Calculated properties

GdAg2Si2 (I4/mmm) | r2SCAN meta-GGA | shear modulus: 59.4 GPa | Young's modulus: 150 GPa | Poisson ratio: 0.26 | density: 7.68 g/cm³ | hydrostatic bulk modulus: 104 GPa | universal anisotropy index: 0.14
WO(P2O7) (Pnma) | r²SCAN+rVV10 | electrons per atom (filled shells, W 5d): 3.1 | band centre from the valence band top (filled shells, W 5d): -4.93 eV | electrons per atom (filled shells, P 3p): 1.1 | band centre from the valence band top (filled shells, P 3p): -5.84 eV | electrons per atom (filled shells, O 2p): 4.9 | band centre from the valence band top (filled shells, O 2p): -3.28 eV
Cu3SiSeS3 (Cm) | r2SCAN meta-GGA | formation energy: -0.5 eV per atom
RbYCu2Sb2 (P-3m1) | r²SCAN+rVV10 | permittivity at 633 nm (ε1): 9.6 | permittivity at 633 nm (ε2): 15
La4GaC (Cmc21) | r2SCAN meta-GGA | mean Bader charge (La): 0.94 e | mean Bader charge (Ga): -1.81 e | mean Bader charge (C): -1.97 e
Eu3Ir4Ge4 (I-43m) | r2SCAN meta-GGA | nearest neighbours (Ir–Ge): 2.38 Å | nearest neighbours (Eu–Ge): 3.14 Å
Mg2Al2Te5 (P-3m1) | r²SCAN+rVV10 | electron density of states mass: 0.94 m_e | effective density of conduction states at 300 K: 2.3e+19 per cm³ | distance to the next conduction band: 0.13 eV | hole mass: 1.4 m_e | hole density of states mass: 4.7 m_e | effective density of valence states at 300 K: 2.6e+20 per cm³
NdMg2Ni9 (R-3m) | r2SCAN meta-GGA | resistivity times mean free path along worst axis: 17.3 ×10⁻¹⁶ Ω m² | spin polarisation of current: 19 %